According to r2SCAN-D4/SMD//B3LYP-D4 with no outer waters, the aqueous conversion of [Cr(C6H4O2)(OH)(H2O)3] (octahedral, quartet, ligand bound by 2 phenolic O) to [Cr(C6H5O2)(OH)2(H2O)3] (octahedral, quartet, ligand bound by 1 phenolic O, protonated at phenolic O) (balanced by liquid water; ligand, in any protonation state: catecholate) (remark: not checked against measurements) has a ΔG° at 25 °C of 25.6 kJ/mol.
According to r2SCAN-D4/SMD//B3LYP-D4 with no outer waters, the aqueous conversion of [Zr(C6H10NO4)(OH)(H2O)2] (capped octahedral, singlet, ligand bound by 2 alcohol O, 1 amine N and 1 carboxyl O) to [Zr(C6H11NO4)(OH)2(H2O)] (pentagonal bipyramidal, singlet, ligand bound by 1 alcohol O, 1 alcohol OH, 1 amine N and 1 carboxyl O, protonated at coordinated alcohol O) (balanced by liquid water; ligand, in any protonation state: bicinate) (remark: not checked against measurements) has a ΔG° at 25 °C of 0.7 kJ/mol.
According to LC-ωPBE-D3(BJ)/SMD//B3LYP-D4 with no outer waters, the aqueous conversion of [Fe(CH2N5)(OH)(H2O)4] (octahedral, quintet, ligand bound by 1 ring N) to [Fe(CH2N5)(OH)(H2O)3] (trigonal bipyramidal, quintet, ligand bound by 1 ring N) (balanced by liquid water; ligand, in any protonation state: 5-aminotetrazolate) (remark: not checked against measurements) has a ΔG° at 25 °C of -13.4 kJ/mol.
At the ωB97M-V/SMD//B3LYP-D4 with no outer waters level, the aqueous conversion of [Ba(C6H5O2)(H2O)8]⁺ (capped square antiprismatic, singlet, ligand bound by 1 phenolic O, protonated at phenolic O) to [Ba(C6H5O2)(H2O)7]⁺ (dodecahedral, singlet, ligand bound by 1 phenolic O, protonated at phenolic O) (balanced by liquid water; ligand, in any protonation state: catecholate) (remark: not checked against measurements) shows a ΔG° at 25 °C of -9.3 kJ/mol.
According to r2SCAN-D4/SMD//B3LYP-D4 with no outer waters, the aqueous conversion of [Ni(C2H3O2)3(H2O)3]⁻ (octahedral, triplet, ligand bound by 3 carboxyl O) to [Ni(C2H3O2)3(H2O)2]⁻ (octahedral, triplet, ligand bound by 4 carboxyl O) (balanced by liquid water; ligand, in any protonation state: acetate) (remark: not checked against measurements) has a ΔG° at 25 °C of 1.0 kJ/mol.
According to r2SCAN-D4/SMD//B3LYP-D4 with no outer waters, the aqueous conversion of [Pb(C3H2O4)(OH)(H2O)2]⁻ (distorted seesaw, singlet, ligand bound by 1 carboxyl O) to [Pb(C3H2O4)(OH)(H2O)]⁻ (trigonal pyramidal, singlet, ligand bound by 1 carboxyl O) (balanced by liquid water; ligand, in any protonation state: malonate) (remark: not checked against measurements) has a ΔG° at 25 °C of 5.4 kJ/mol.
According to ωB97M-V/SMD//B3LYP-D4 with 12 explicit outer waters and a learned potential's vibrations, the aqueous conversion of [Bi(C2HO4)(H2O)6]²⁺ (dodecahedral, singlet, ligand bound by 2 carboxyl O, protonated at carboxyl O) to [Bi(C2HO4)(H2O)7]²⁺ (dodecahedral, singlet, ligand bound by 1 carboxyl O, protonated at carboxyl O) (balanced by liquid water; ligand, in any protonation state: oxalate) (remark: not checked against measurements; unsure by about 10 kJ/mol) has a ΔG° at 25 °C of 22.0 kJ/mol.
According to r2SCAN-D4/SMD//B3LYP-D4 with no outer waters, the aqueous conversion of [Ag(C2HO4)(H2O)2] (distorted T-shaped, singlet, ligand bound by 1 carboxyl O, protonated at carboxyl O) to [Ag(C2HO4)(H2O)] (T-shaped, singlet, ligand bound by 2 carboxyl O, protonated at carboxyl O) (balanced by liquid water; ligand, in any protonation state: oxalate) (remark: not checked against measurements) has a ΔG° at 25 °C of -1.3 kJ/mol.
According to PBE0-D3(BJ)/SMD//B3LYP-D4 with no outer waters, the aqueous conversion of [MoO2(C7H4O3)(OH)(H2O)]⁻ (distorted octahedral, singlet, ligand bound by 1 carboxyl O and 1 phenolic O) to [MoO3(C7H5O3)]⁻ (tetrahedral, singlet, ligand bound by 1 carboxyl O, protonated at phenolic O) (balanced by liquid water; ligand, in any protonation state: salicylate) (remark: not checked against measurements) has a ΔG° at 25 °C of -13.5 kJ/mol.
At the r2SCAN-D4/SMD//B3LYP-D4 with no outer waters level, the aqueous conversion of [MoO2(C3H2O4)(C3H3O4)(H2O)]⁻ (distorted octahedral, singlet, ligand bound by 3 carboxyl O, protonated at carboxyl O) to [MoO2(C3H3O4)2(OH)]⁻ (octahedral, singlet, ligand bound by 3 carboxyl O, protonated at carboxyl O ×2) (balanced by liquid water; ligand, in any protonation state: malonate) (remark: not checked against measurements) shows a ΔG° at 25 °C of -3.1 kJ/mol.
According to LC-ωPBE-D3(BJ)/SMD//B3LYP-D4 with no outer waters, the aqueous conversion of [La(C6H6O7)(H2O)7]⁺ (capped square antiprismatic, singlet, ligand bound by 2 carboxyl O, protonated at alcohol O and carboxyl O) to [La(C6H6O7)(H2O)6]⁺ (dodecahedral, singlet, ligand bound by 2 carboxyl O, protonated at alcohol O and carboxyl O) (balanced by liquid water; ligand, in any protonation state: citrate) (remark: not checked against measurements) has a ΔG° at 25 °C of -20.5 kJ/mol.
According to LC-ωPBE-D3(BJ)/SMD//B3LYP-D4 with no outer waters, the aqueous conversion of [Y(C3H2O4)(OH)(H2O)4] (pentagonal bipyramidal, singlet, ligand bound by 2 carboxyl O) to [Y(C3H2O4)(OH)(H2O)6] (dodecahedral, singlet, ligand bound by 1 carboxyl O) (balanced by liquid water; ligand, in any protonation state: malonate) (remark: not checked against measurements) has a ΔG° at 25 °C of 34.3 kJ/mol.
According to PBE0-D3(BJ)/SMD//B3LYP-D4 with no outer waters, the aqueous conversion of [Ce(H3SiO4)2(H2O)6]⁺ (square antiprismatic, doublet, ligand bound by 2 O, protonated at O ×6) to [Ce(H3SiO4)2(H2O)4]⁺ (octahedral, doublet, ligand bound by 2 O, protonated at O ×6) (balanced by liquid water; ligand, in any protonation state: silicate) (remark: not checked against measurements) has a ΔG° at 25 °C of 4.8 kJ/mol.
At the ωB97M-V/SMD//B3LYP-D4 with 12 explicit outer waters and a learned potential's vibrations level, the aqueous conversion of [Zr(C6H10NO4)(OH)(H2O)2] (capped trigonal prismatic, singlet, ligand bound by 2 alcohol O, 1 amine N and 1 carboxyl O) to [Zr(C6H11NO4)(OH)2(H2O)] (pentagonal bipyramidal, singlet, ligand bound by 1 alcohol O, 1 alcohol OH, 1 amine N and 1 carboxyl O, protonated at coordinated alcohol O) (balanced by liquid water; ligand, in any protonation state: bicinate) (remark: not checked against measurements; unsure by about 10 kJ/mol) shows a ΔG° at 25 °C of 16.0 kJ/mol.
According to LC-ωPBE-D3(BJ)/SMD//B3LYP-D4 with no outer waters, the conversion of singlet octahedral [MgBr(H₂O)₅]⁺ to singlet trigonal bipyramidal [MgBr(H₂O)₄]⁺ in aqueous solution (reaction balanced with liquid water) (remark: not checked against measurements) has a ΔG° at 25 °C of 11.1 kJ/mol.